Calculated properties

We ran HSE06 on NdSeCl (Pnma) (remark: 4f levels left out) and found that its computed minimum direct band gap is 3.19 eV.
We ran HSE06 on CaSbF5 (C2/c) and found that its computed minimum direct band gap is 5.83 eV, its computed fundamental gap including spin–orbit effects is 5.80 eV and its computed Eg^dir (with SOC) is 5.80 eV.
We ran HSE06 on CaEuP2O7 (P-1) and found that its computed minimum direct band gap is 3.24 eV.
We ran HSE06 on C10H8F2O2 (P-1) and found that its computed minimum direct band gap is 6.14 eV and its computed fundamental gap including spin–orbit effects is 6.12 eV.
We ran HSE06 on HgNiGe2O6 (C2/c) and found that its computed minimum direct band gap is 2.91 eV and its computed fundamental gap including spin–orbit effects is 2.85 eV.
We ran r2SCAN+rVV10 on Tl2ReCl4F2 (C2/m) and found that its computed minimum direct band gap is 1.68 eV and its computed fundamental gap including spin–orbit effects is 1.39 eV.
We ran HSE06 on Rb2DyHoTe4 (P2/m) (remark: 4f levels left out) and found that its computed minimum direct band gap is 1.94 eV.
We ran HSE06 on selenium diiodide (Fd-3m) and found that its computed minimum direct band gap is 1.68 eV, its computed fundamental gap including spin–orbit effects is 0.51 eV and its computed Eg^dir (with SOC) is 1.61 eV.
We ran GW (G₀W₀@HSE06) on MgHg3Se4 (P-43m) and found that its computed minimum direct band gap is 1.06 eV, its VBM quasiparticle weight Z is 0.75, its QP renormalization factor Z_CBM is 0.78, its computed fundamental gap including spin–orbit effects is 0.97 eV and its computed Eg^dir (with SOC) is 0.97 eV.
We ran r2SCAN+U on LiNpO2(AsO4) (P-1) and found that its computed minimum direct band gap is 2.16 eV and its computed fundamental gap including spin–orbit effects is 1.87 eV.
When NaIn2WF8 (C2/m) is calculated with r2SCAN+U, the computed minimum direct band gap is 0.54 eV.
We ran HSE06 on Ca4Bi2O9 (P-3c1) and found that its computed minimum direct band gap is 3.21 eV, its computed fundamental gap including spin–orbit effects is 3.18 eV and its computed Eg^dir (with SOC) is 3.25 eV.
We ran HSE06 on Ruddlesden–Popper SrDy2Al2O7 (remark: 4f levels left out) and found that its computed minimum direct band gap is 5.96 eV.
We ran HSE06 on CuNiS2 (I-42d) and found that its computed minimum direct band gap is 0.62 eV.
When RbAuO (I4/mmm) is calculated with HSE06, the computed minimum direct band gap is 2.80 eV, the computed fundamental gap including spin–orbit effects is 2.65 eV and the computed Eg^dir (with SOC) is 2.70 eV.
We ran HSE06 on C24H18N6 (P-1) and found that its computed minimum direct band gap is 0.53 eV, its computed fundamental gap including spin–orbit effects is 0.49 eV and its computed Eg^dir (with SOC) is 0.53 eV.